Simulation summary

| Formula | Space group | Case | Theory | Remark | Electron affinity χ [eV] |
|---|---|---|---|---|---|
| Hf7ZrO16 | P1 | (001) surface, ending in 2 O over 2 O, 2 Hf, 2 Hf, 2 O, 2 O, 2 O, 2 O and HfZr, from the bulk band edges | r2SCAN meta-GGA | - | 3.26 |
| Bi4La2O9 | #5 | (201) facet, top layer O, then Bi and O, from the bulk band edges | r2SCAN meta-GGA | - | 3.15 |
| BaS4Tm2 | #62 | (100) facet, top layer Ba, then S, from the bulk band edges | r²SCAN+rVV10 | 4f levels left out | 2.45 |
| Au2BaGeSe4 | #23 | (001) facet, top layer AuSe2, then BaGe, from the bulk band edges | r²SCAN+rVV10 | - | 4.30 |
| CsCu3S2 | #164 | (10-13) facet, top layer half a layer of CsCu2, then S, from the bulk band edges | HSE06 hybrid DFT | - | 2.61 |
| Hg3MgTe4 | #31 | (110) facet, top layer MgTe, then HgTe, from the bulk band edges | HSE06 hybrid DFT | - | 4.62 |
| Ca2Ru2O7 | Ima2 | (010) surface, ending in half a plane of O over half a plane of Ca2Ru2, half a plane of O and O, from the bulk band edges | r2SCAN meta-GGA | - | 5.05 |
| BiCs2F6Rb | #225 | (100) facet, top layer half a layer of Cs, then F, from the bulk band edges | r2SCAN meta-GGA | - | -0.29 |